Calculated properties

Boltzmann equation in the hybrid HSE06, with Zn's mass set to 200.6 predicts that ordered Mg$_{0.75}$Zn$_{0.25}$Te [P$\bar{4}$3m, no. 215] (temperature: 300, grain: 20, mass of: Zn, mass: 200.6) has a direction-averaged lattice thermal conductivity κ$_{lat}$ at 300 K from the HSE06 phonon BTE with one element's atomic mass altered of 6.18 W/(m K), a lattice thermal conductivity along the most conductive direction at 300 K from the Boltzmann transport equation (HSE06, atomic mass of one element changed) of 6.18 W/(m K), a smallest eigenvalue of κ$_{lat}$ (HSE06, phonon BTE, T = 300 K, one element's mass altered) of 6.18 W/(m K), a κ$_{L}$,max/κ$_{L}$,min at 300 K (HSE06 phonon BTE, mass of one element altered) of 1.00, a HSE06-BTE mean phonon thermal conductivity κ$_{ph}$ at 300 K with no isotope disorder and the mass of one element substituted of 6.55 W/(m K) and a HSE06-BTE average phonon linewidth normalized by frequency at 300 K with mass substitution on one element of 0.93 %.